Computed values

crystal, case, method, remark, IR band intensity per simulation cell (electric field along the surface normal) [km/mol]
a-SiO₂ surface at a coverage of 4.1 OH/nm², "band of the Si-O stretch of OH bonded to Si (the 3rd highest in wavenumber of 3 such; one mode per cell) at the reacting site after the step (O)2Hf(NEtMe)2* + H2O → (O)2Hf(NEtMe)(OH)* + HNEtMe (earlier: Hf(NEtMe)4 binds at O-H and loses NEtMe as HNEtMe, then the grafted group loses NEtMe as HNEtMe to another O-H), 1.5 nm² cell", r²SCAN+rVV10, "not checked against measurements; one small patch, and a learned potential made the glass; the product may have lower forms", 13